[r²SCAN+rVV10] isolated Mo adatom on Ru(0001) with 25% Ti in the top layer (remark: not checked against measurements; the added element's arrangement is assumed): adatom migration barrier for hopping in the most favourable direction = 1.605 eV
[RPBE] isolated W_ad on Mo(110) (biaxial tension, ε = 3%) (remark: not checked against measurements): adatom migration barrier for hopping in the most favourable direction = 0.699 eV
[rev-vdW-DF2] single molybdenum adatom on a bare TiN(100) surface (remark: the same calculation in r2SCAN+rVV10 missed its lab check on barriers; functionals disagree on its spin): adatom migration barrier for hopping in the most favourable direction = 0.349 eV
[r²SCAN+rVV10] a single Cu adatom on Cu(111) with Pt in a quarter of its top layer (remark: not checked against measurements; the added element's arrangement is assumed): adatom migration barrier for hopping in the most favourable direction = 0.108 eV
[r²SCAN+rVV10] a single Co adatom on monolayer WS2 (remark: this method missed its lab check on barriers): adatom migration barrier for hopping in the most favourable direction = 0.870 eV
[RPBE] single Mn atom adsorbed on Ir(111) (remark: the same calculation in r2SCAN+rVV10 missed its lab check on barriers): adatom migration barrier for hopping in the most favourable direction = 0.177 eV
[HSE06//r²SCAN+rVV10] single Mo_ad on Si(111) with all top-layer Si atoms singly F-terminated (remark: the same calculation in r2SCAN+rVV10 missed its lab check on barriers; the adatom is metastable, as it's lower once it enters or rearranges the surface; it may sink or react before it hops; functionals disagree on its spin; an idealized termination): adatom migration barrier for hopping in the most favourable direction = 1.252 eV
[HSE06//r²SCAN+rVV10] single W adatom on 1L-MoS2 (remark: the same calculation in r2SCAN+rVV10 missed its lab check on barriers; the adatom is metastable, as it's lower once it enters or rearranges the surface; it may sink or react before it hops; assumes that the spin changes freely along the path): adatom migration barrier for hopping in the most favourable direction = 0.439 eV
[GGA-PBEsol] a single Cu adatom on one layer of pseudomorphic Cu on Rh(111) (remark: not checked against measurements; the added element's arrangement is assumed): adatom migration barrier for hopping in the most favourable direction = 0.086 eV
[GGA-PBEsol] a single Cu adatom on two layers of pseudomorphic Nb on W(110) (remark: not checked against measurements; the added element's arrangement is assumed): adatom migration barrier for hopping in the most favourable direction = 0.274 eV
[r²SCAN+rVV10] isolated Ru adatom on Co(0001) with 25% Zr in the top layer (remark: not checked against measurements; the added element's arrangement is assumed): adatom migration barrier for hopping in the most favourable direction = 0.795 eV
[r²SCAN+rVV10] isolated P adatom on graphene (remark: this method missed its lab check on barriers; functionals disagree on its spin): adatom migration barrier for hopping in the most favourable direction = 0.002 eV
[RPBE] isolated Rh adatom on the clean (010) surface of NiSi (space group Pnma, shortest axis b) (remark: the same calculation in r2SCAN+rVV10 missed its lab check on barriers; probably depends on the cell's size; the thin slab distorts; the surface is metastable, as it has a lower form): adatom migration barrier for hopping in the most favourable direction = 1.120 eV
[r²SCAN+rVV10] a single Mo adatom on Ta(110) with Au in a quarter of its top layer (remark: not checked against measurements; the added element's arrangement is assumed): adatom migration barrier for hopping in the most favourable direction = 1.295 eV, exchange diffusion barrier with a surface atom = 1.113 eV
[RPBE] single W atom adsorbed on Ag(111) (remark: the same calculation in r2SCAN+rVV10 missed its lab check on barriers): adatom migration barrier for hopping in the most favourable direction = 0.026 eV
[HSE06//r²SCAN+rVV10] lone Ag adatom on otherwise adsorbate-free α-Al2O3(0001) (remark: the same calculation in r2SCAN+rVV10 missed its lab check on barriers): adatom migration barrier for hopping in the most favourable direction = 0.171 eV
[GGA-PBEsol] single Ta atom adsorbed on Pt(111) (remark: the same calculation in r2SCAN+rVV10 missed its lab check on barriers): adatom migration barrier for hopping in the most favourable direction = 0.258 eV
[r²SCAN+rVV10] single Cu adatom on 4H-SiC(0001), with one H on each top Si atom (remark: this method missed its lab check on barriers): adatom migration barrier for hopping in the most favourable direction = 0.052 eV
[RPBE] a single Si adatom on Al(111) (remark: the same calculation in r2SCAN+rVV10 missed its lab check on barriers): adatom migration barrier for hopping in the most favourable direction = 0.055 eV
[r²SCAN+rVV10] single Mg adatom on bare α-quartz SiO2(0001), closed by siloxane bridges (remark: this method missed its lab check on barriers): adatom migration barrier for hopping in the most favourable direction = 0.013 eV